DFT results

Crystal & Symmetry & Functional & Formation energy [eV per atom] \\
\hline
Zr3GeO7 & C2/c & r²SCAN & -3.28 \\
Pb$_{29}$TeSe$_{30}$ & P4/m, no. 83 & HSEsol & -0.56 \\
Be$_{3}$AlN$_{3}$ & P$\bar{3}$1m, no. 162 & r²SCAN & -1.15 \\
A15 V$_{3}$Sb & - & r²SCAN & -0.27 \\
AgScZrTiTe$_{6}$ & P312, no. 149 & r²SCAN & -0.91 \\
(NH4)8(ClO4)(IO4)7 & C2 & HSE06+D3 & -0.39 \\
Mg6PdTe35O78 & P1 & r²SCAN & -1.25 \\
Mn$_{3}$Ru$_{6}$Sn$_{2}$Sb & P$\bar{3}$m1, no. 164 & r²SCAN & -0.24 \\
SrSnAs & P4/nmm, no. 129 & r2SCAN+rVV10 & -0.91 \\
tetradymite-type Sb2Te2Se & R-3m & optB86b-vdW & -0.18 \\
CaAg$_{7}$BeAl$_{7}$Te$_{16}$ & P2, no. 3 & HSEsol & -0.50 \\
Zn4PS2I & I-42m & r²SCAN & -0.67 \\
NaPb$_{6}$GdTh$_{8}$Cl$_{48}$ & P$\bar{3}$, no. 147 & r2SCAN+rVV10 & -2.19 \\
MgNiSi & P4/nmm, no. 129 & r²SCAN & -0.39 \\
Co3RhSn4 & P-62m & r²SCAN & -0.08 \\
RbZr$_{6}$Cl$_{7}$ & P3, no. 143 & r2SCAN+rVV10 & -1.63 \\
CaTi$_{2}$O$_{5}$ & P2$_{1}$, no. 4 & HSE06 & -3.20 \\
potassium trithiostannate & Pnma, no. 62 & r²SCAN & -1.07 \\
Ni$_{7}$CrNb$_{16}$O$_{48}$ & C2, no. 5 & r2SCAN+U & -2.67 \\
NaMo$_{2}$O$_{5}$ & P$\bar{1}$, no. 2 & r²SCAN & -2.03 \\
CsNi$_{12}$Be$_{8}$CdAs$_{4}$ & Pmmm, no. 47 & r²SCAN & -0.36 \\
Zr$_{2}$VW$_{2}$ReO$_{16}$ & P1, no. 1 & r2SCAN+rVV10 & -2.60 \\
Zr$_{4}$MoGe$_{3}$ & I4/mcm, no. 140 & LDA & -0.78 \\
Lu$_{2}$Sc$_{3}$O$_{7}$ & Cm, no. 8 & r²SCAN & -3.67 \\
CoSn3Br3 & P21/m & r2SCAN+rVV10 & -0.27 \\
RePt$_{4}$ & I4/m, no. 87 & r²SCAN & -0.11 \\
InBO2 & R-3 & r²SCAN & -1.92 \\
BaZrP$_{2}$ & P6$_{3}$/mmc, no. 194 & r²SCAN & -1.37 \\
Hf$_{2}$BN & R$\bar{3}$m, no. 166 & r²SCAN & -1.37 \\
W$_{7}$Fe$_{12}$Ga$_{6}$ & R$\bar{3}$m, no. 166 & r²SCAN & 0.06 \\
ordered Hg$_{0.25}$Cd$_{0.5}$Zn$_{0.25}$O & P1, no. 1 & r²SCAN & -1.08 \\
Pd2AuTl & P4/mmm & r²SCAN & -0.23 \\